First-principles data

formula	symmetry	case	theory	remark	result
AlN	-	pair made of scandium incorporated on the aluminum sublattice and germanium incorporated on the aluminum sublattice	HSE	-	binding energy of the complex for p-type limit, E_F = E_v (energy released on pairing) 0.01 eV; binding energy of the complex for E_F = E_v + E_g/2 (energy released on pairing) 0.01 eV; binding energy of the complex for neutral defects (energy released on pairing) 0.37 eV
CuGeO3	#14	-	r²SCAN	-	ΔE_f -1.32 eV/atom
Mg2TeSe	#122	tellurium vacancy, in the growth environment that most promotes this defect	r2SCAN+rVV10 with HSE06 band edges	further charges may be stable	formation energy E_f of the defect with charge +2 for a Fermi level at the top of the valence band -1.50 eV; formation energy E_f of the defect with charge +1 for a Fermi level at the top of the valence band 0.27 eV; formation energy E_f of the defect with charge 0 for a Fermi level at the top of the valence band 1.92 eV; formation energy E_f of the defect with charge -1 for a Fermi level at the top of the valence band 4.98 eV; formation energy E_f of the defect with charge -2 for a Fermi level at the top of the valence band 8.61 eV
L21 Ni2MnGa(110)	-	top layer Ni2MnGa, then Ni2MnGa	r²SCAN	-	work function 4.67 eV
CsCl-type MnNi	-	Al at infinite dilution	r²SCAN	it replaces Mn; with a chemical potential of -0.47 eV for the replaced atom	enthalpy of solution from the pure element -1.09 eV
WSiO5	C2/c	(001) surface, ending in half a plane of SiO over O	r²SCAN	-	out-of-plane displacement of outer silicon atoms (positive away from the slab centre) -1.03 Å; out-of-plane displacement of outer oxygen atoms (positive away from the slab centre) -0.08 Å
CsTi2Cl7(10-1)	#11	top layer Cl, then 2 Cl	r2SCAN+U+rVV10	-	out-of-plane displacement of outer chlorine atoms (positive away from the slab centre) 0.02 Å
Ba3Ti2O7(110)	#42	top layer a half layer of O, then BaO, a half layer of O and Ti, from the bulk band edges	r²SCAN	-	electron affinity (EA) 2.70 eV
ferroelectric orthorhombic HfO2	-	lead incorporated on the hafnium sublattice	HSE	-	(-2/0) CTL above the VBM 3.02 eV; (-2/0) CTL below the CBM 3.06 eV
AcBi3S6	#11	interstitial hydrogen atom	HSE	-	(-1/+1) CTL above the VBM 1.64 eV; (-1/+1) CTL below the CBM 0.40 eV
Cu3GaAl2Se6	C2	(11-2) surface, ending in 3 Cu over 3 Se, 3 Cu, 3 Se and 3 Al, from the bulk band edges	HSE	-	electron affinity (EA) 3.81 eV
NbCoRuZn	F-43m	(100) surface, ending in half a plane of CoRu over NbZn	r²SCAN	-	Co magnetic moment (topmost sites, within atomic spheres) 1.76 μB